Calculations on PbZnLi2 in F-43m with DFT (r2SCAN) yield a volume of 18.1 Å³/atom.